Computed values

Formula  System  Functional  Remark  Result
gas-phase reaction Si(nBu)(OMe)3 → Si(OMe)3 + nBu  -  CCSD(T)//PBE0-D3(BJ)  -  DH_298 (bond dissociation enthalpy) 393.3 kJ mol⁻¹
gas-phase reaction ZrCl3(NHtBu) → ZrCl3 + NHtBu  -  ωB97M-V//PBE0-D3(BJ)  not checked against measurements  DH_298 (bond dissociation enthalpy) 402.5 kJ mol⁻¹; ΔG_rxn at 298 K and 1 bar 347 kJ mol⁻¹; ΔG_rxn at 500 K and 1 bar 307 kJ mol⁻¹; ΔG_rxn at 700 K and 1 bar 268 kJ mol⁻¹
gas-phase reaction HfCl → Hf + Cl  -  PBE0-D3(BJ)  not checked against measurements; spin-orbit coupling is treated only roughly  DH_298 (bond dissociation enthalpy) 468.2 kJ mol⁻¹; reaction entropy change at 298 K, 1 bar 95 J/(mol K)
gas-phase reaction InBr → In + Br  -  ωB97M-V//PBE0-D3(BJ)  not checked against measurements; spin-orbit coupling is treated only roughly  DH_298 (bond dissociation enthalpy) 363.7 kJ mol⁻¹; ΔG_rxn at 298 K and 1 bar 337 kJ mol⁻¹; ΔG_rxn at 500 K and 1 bar 319 kJ mol⁻¹; ΔG_rxn at 700 K and 1 bar 300 kJ mol⁻¹
gas-phase reaction Bi(tBu)3 → Bi(tBu)2 + tBu  -  ωB97M(2)//PBE0-D3(BJ)  not checked against measurements  DH_298 (bond dissociation enthalpy) 177.3 kJ mol⁻¹
gas-phase reaction La(hmds)3 → La(hmds)2 + hmds  hmds: bis(trimethylsilyl)amido  PBE0-D3(BJ)  not checked against measurements  DH_298 (bond dissociation enthalpy) 482.6 kJ mol⁻¹; reaction entropy change at 298 K, 1 bar 245 J/(mol K)
gas-phase reaction WH6 → WH5 + H  -  ωB97M(2)//PBE0-D3(BJ)  not checked against measurements  DH_298 (bond dissociation enthalpy) 276.4 kJ mol⁻¹
gas-phase reaction SbMe2(OEt) → SbMe2 + OEt  -  ωB97M-V//PBE0-D3(BJ)  not checked against measurements  DH_298 (bond dissociation enthalpy) 285.8 kJ mol⁻¹; ΔG_rxn at 298 K and 1 bar 232 kJ mol⁻¹; ΔG_rxn at 500 K and 1 bar 193 kJ mol⁻¹; ΔG_rxn at 700 K and 1 bar 155 kJ mol⁻¹
gas-phase reaction W(NtBu)2F2 → W(NtBu)2F + F  -  PBE0-D3(BJ)  -  DH_298 (bond dissociation enthalpy) 558.4 kJ mol⁻¹; reaction entropy change at 298 K, 1 bar 165 J/(mol K)
the gas-phase reaction AlMe3(NH3) → AlMe3 + NH3  -  CCSD(T)//PBE0-D3(BJ)  -  DH_298 (bond dissociation enthalpy) 98.1 kJ mol⁻¹
gas-phase reaction Ti(CH2SiMe3)(NMe2)3 → Ti(NMe2)3 + CH2SiMe3  -  CCSD(T)//PBE0-D3(BJ)  -  DH_298 (bond dissociation enthalpy) 299.0 kJ mol⁻¹
the gas-phase reaction IrCp(C2H4)(CO) → IrCp(CO) + C2H4  -  CCSD(T)//PBE0-D3(BJ)  not checked against measurements; a ground state's spin is unsure  DH_298 (bond dissociation enthalpy) 259.1 kJ mol⁻¹
gas-phase reaction Li(dmp) → Li + dmp  dmp: 3-dimethylaminopropyl  CCSD(T)//PBE0-D3(BJ)  not checked against measurements  DH_298 (bond dissociation enthalpy) 245.3 kJ mol⁻¹
the gas-phase reaction InF3(py) → InF3 + pyridine  py: pyridine  r2SCAN-D4//PBE0-D3(BJ)  this method missed its lab check  DH_298 (bond dissociation enthalpy) 152.7 kJ mol⁻¹
gas-phase reaction MnCp(CO)2(thf) → MnCp(CO)2 + THF  thf: tetrahydrofuran  CCSD(T)//PBE0-D3(BJ)  a ground state's spin is unsure  DH_298 (bond dissociation enthalpy) 113.4 kJ mol⁻¹
gas-phase reaction Ir(CO)3 → Ir(CO)2 + CO  -  PBE0-D3(BJ)  not checked against measurements; spin-orbit coupling is treated only roughly  DH_298 (bond dissociation enthalpy) 156.9 kJ mol⁻¹; reaction entropy change at 298 K, 1 bar 131 J/(mol K)
gas-phase reaction BiMe2Br → BiMe2 + Br  -  ωB97M-V//PBE0-D3(BJ)  not checked against measurements  DH_298 (bond dissociation enthalpy) 268.6 kJ mol⁻¹; ΔG_rxn at 298 K and 1 bar 231 kJ mol⁻¹; ΔG_rxn at 500 K and 1 bar 206 kJ mol⁻¹; ΔG_rxn at 700 K and 1 bar 180 kJ mol⁻¹
gas-phase reaction Hf(OMe)4(NCMe) → Hf(OMe)4 + MeCN  NCMe: acetonitrile  r2SCAN-D4//PBE0-D3(BJ)  not checked against measurements  DH_298 (bond dissociation enthalpy) 29.8 kJ mol⁻¹
the gas-phase reaction Nb(SiH3)F4 → NbF4 + SiH3  -  ωB97M-V//PBE0-D3(BJ)  not checked against measurements  DH_298 (bond dissociation enthalpy) 172.2 kJ mol⁻¹; ΔG_rxn at 298 K and 1 bar 129 kJ mol⁻¹; ΔG_rxn at 500 K and 1 bar 99 kJ mol⁻¹; ΔG_rxn at 700 K and 1 bar 69 kJ mol⁻¹
gas-phase reaction TiCpH3 → TiCpH2 + H  -  ωB97M-V//PBE0-D3(BJ)  not checked against measurements  DH_298 (bond dissociation enthalpy) 227.2 kJ mol⁻¹; ΔG_rxn at 298 K and 1 bar 186 kJ mol⁻¹; ΔG_rxn at 500 K and 1 bar 156 kJ mol⁻¹; ΔG_rxn at 700 K and 1 bar 127 kJ mol⁻¹
gas-phase reaction CoBr → Co + Br  -  PBE0-D3(BJ)  -  DH_298 (bond dissociation enthalpy) 303.2 kJ mol⁻¹; reaction entropy change at 298 K, 1 bar 100 J/(mol K)
gas-phase reaction Cu(hfac)(N2) → Cu(hfac) + N2  hfac: hexafluoroacetylacetonato  CCSD(T)//PBE0-D3(BJ)  -  DH_298 (bond dissociation enthalpy) 80.0 kJ mol⁻¹
gas-phase reaction SiCl3(NSi2H6) → SiCl3 + NSi2H6  NSi2H6: disilylamido  ωB97M-V//PBE0-D3(BJ)  not checked against measurements  DH_298 (bond dissociation enthalpy) 488.7 kJ mol⁻¹; ΔG_rxn at 298 K and 1 bar 428 kJ mol⁻¹; ΔG_rxn at 500 K and 1 bar 387 kJ mol⁻¹; ΔG_rxn at 700 K and 1 bar 347 kJ mol⁻¹
gas-phase reaction CrO2Me2 → CrO2Me + Me  -  ωB97M(2)//PBE0-D3(BJ)  -  DH_298 (bond dissociation enthalpy) 270.4 kJ mol⁻¹